Simulation summary

We ran B3LYP+SOC on MgHgTe2 (P-4m2) (+0.5% biaxial strain in the (001) plane) and found that its computed smallest valence-to-conduction band gap at the same k-point is 1.215 eV, its E(ε) − E(0) is 0.236 meV per atom and its average in-plane stress (tensile positive) is 0.207 GPa.
We ran DD-r2SCANH on CsPbCl3 (#140) (at the lattice parameters of CsPbBr3) and found that its computed smallest valence-to-conduction band gap at the same k-point is 4.408 eV.
When SrB2C2 (#140) is calculated with DFT-LDA, the computed smallest valence-to-conduction band gap at the same k-point is 0.481 eV.
When RbNaAu4P2 (I-4) is calculated with GW (G0W0 from r2SCAN), the computed smallest valence-to-conduction band gap at the same k-point is 0.745 eV.